DFT results

ThTe2 (Fm-3m) by HSE06 hybrid DFT → formation energy from the elements -1.4 eV atom⁻¹
Th3CdN (Pm-3m, No. 221) by GGA-PBEsol → ρel-ph (T = 300 K, lowest-resistivity direction) 17.33 micro-ohm cm, electrical resistivity anisotropy ratio (max/min) 1.00, ρph(77 K) from Ziman's resistivity formula 3.49 micro-ohm cm, temperature coefficient of the phonon-limited resistivity at 300 K 0.36 % per K, Drude relaxation time at 300 K 9.1 fs, unscreened plasma energy ħω_p calculated with the PBEsol functional 5.56 eV
KSbO2 (C2/c, No. 15) by r2SCAN meta-GGA → calculated density 4.25 g cm⁻³, energy relative to competing phases -37 meV atom⁻¹, cohesive energy 3.92 eV atom⁻¹
NaAlSi2S6 (Cc, No. 9), temperature: 300 by r2SCAN meta-GGA → maximum directional lattice thermal conductivity at 300 K from the Boltzmann transport equation with r2SCAN 1.26 W m⁻¹ K⁻¹, mean κ_lat at 300 K with no phonon–isotope scattering (r2SCAN phonon BTE) 0.90 W m⁻¹ K⁻¹, Γ_4ph/Γ_total of heat-carrying phonons at 300 K (r2SCAN, BTE) 32 %, cutoff MFP giving half of the total lattice thermal conductivity at 300 K by the BTE with the r2SCAN meta-GGA 2.8 nm
Hg2Zn2(SO4)3 (C2/c, No. 15) by HSE06 hybrid DFT → calculated band-gap energy 4.0 eV
Y4PtZn3 (Im-3m) by r2SCAN, for the best-conducting or the mean polarisation → lowest plasmon resonance energy (max-conductivity or avg. polarization) 12.80 eV
InAlTe3 (Cc, No. 9) by r2SCAN, of the electrons alone, at long wavelengths → refractive index 2.831, n_max − n_min 0.130
spinel MgSc2Se4 (Fd-3m) by r2SCAN+rVV10 → minimum optical phonon frequency at q = 0 69 cm⁻¹, highest Γ-point phonon frequency including LO–TO splitting 325 cm⁻¹
ZrNiSi (F-43m, No. 216), temperature: 300 by Boltzmann equation in PET-OMat, on a structure that the potential relaxed and DFT didn't → ratio of coherences' conductivity κC to total lattice thermal conductivity at 300 K (Boltzmann equation, machine-learned force field) 1 %, four-phonon scattering fraction for heat-carrying phonons at 300 K (BTE, MLIP) 4 %, MLIP-BTE mean free path Λ50 at 50% thermal conductivity accumulation at 300 K 95.7 nm
SrCuSi (P213) by r2SCAN meta-GGA → total solar absorptance of a smooth, flat surface 49 %, negative of the ratio of the real to the imaginary part of the permittivity at 555 nm 0.00, reflectance (555 nm) 52 %, visible light transmittance of a film 10 nm thick 25 %, 555 nm reflectivity contrast between light polarizations 0 points, ratio of the second-largest to the largest principal plasma energy 1
BaHfN2 (P6_3/mmc, No. 194) by r2SCAN meta-GGA → G 99 GPa, modulus of elasticity 244 GPa
HoCO2N (Cc, No. 9) by r2SCAN meta-GGA → calculated density 6.48 g cm⁻³, energy relative to competing phases 187 meV atom⁻¹
B2 LuCu by r2SCAN, from the optical spectrum → ωp,intra 5.71 eV
3R-LaCuO2 by DD-r2SCANH with spin-orbit coupling → minimum direct energy gap less the fundamental gap with the dielectric-dependent hybrid DD-r²SCANH 0.03 eV
Rb3PO4 (trirubidium phosphate) (P2_13, No. 198) by r2SCAN meta-GGA → formation energy from the elements -2.3 eV atom⁻¹
RbBeAs (P6_3/mmc, No. 194) by r2SCAN+rVV10, averaged at 300 K → avg. mh* 0.534 m_e